At the r2SCAN level, LaBiAl₂O₆ (I4mm, No. 107) shows an orientationally averaged electronic relative permittivity εr,∞ of 5.050, an orientationally averaged refractive index in the long-wavelength limit of 2.247 and a birefringence n∥ − n⊥ relative to the optic axis of -0.103.